Q: What does DFT (PBEsol) give for the (100) surface of Rh2Ta in Cmmm (5.8 Å film)?
A: The work function is 4.8 eV.